Calculated properties

ωB97M-V//ωB97X-D3(BJ) gives the gas-phase reaction CoF₂(NH₂)⁻ → CoF(NH₂) + F⁻ (remark: not checked against measurements; a structure keeps a stray imaginary mode) a dissociation energy at 0 K of 2.92 eV.
ωB97M-V//ωB97X-D3(BJ) predicts that the gas-phase dissociation LiMe⁺ → Li⁺ + CH3 (remark: not checked against measurements) has a dissociation energy at 0 K of 0.58 eV.
ωB97M-V//ωB97X-D3(BJ) predicts that PH₃⁺ formation by elimination of neutral BH₂ from gas-phase BH₂(PH₃)⁺ (remark: not checked against measurements) has a dissociation energy at 0 K of 4.70 eV.
ωB97M-V//ωB97X-D3(BJ) gives the gas-phase dissociation NHBr⁺ → NH + Br⁺ (remark: not checked against measurements; a ground state's spin is unsure) a dissociation energy at 0 K of 3.64 eV.